With r2SCAN-D4/SMD//B3LYP-D4, we obtain for the aqueous cleavage of the Ta-O bond of TaO(OH)2-OTaO(OH)2 (a cluster model of Ta2O5) by acetic acid (3 further explicit waters, etchant at 1 mol/L, a path on which the metal first binds the new group) (remark: this method missed its lab check; the change with temperature is unreliable; the metal has fewer neighbors than in many solids, so may react far more easily than its film; the metal may hold too few waters; ωB97M-V's barriers on metals are below measured ones; forms with a further bridge, which can be much lower, were left out) a log10 of the Eyring rate per bond in s⁻¹ (80 °C, 1 mol/L of etchant) of 1.9.
With r2SCAN-D4/SMD//B3LYP-D4, we obtain for In–O bond cleavage in the indium silicate cluster model [In(OH)3–OSi(OH)3]⁻ by aqueous HCl (3 further explicit waters, etchant at 1 mol/L, its parts already together, a path on which the metal first binds the new group) (remark: this method missed its lab check; the change with temperature is unreliable; the metal has fewer neighbors than in many solids, so may react far more easily than its film; the metal may hold too few waters; ωB97M-V's barriers on metals are below measured ones; forms with a further bridge, which can be much lower, were left out) a log10 of the Eyring rate per bond in s⁻¹ (80 °C, 1 mol/L of preassociated etchant) of 9.4.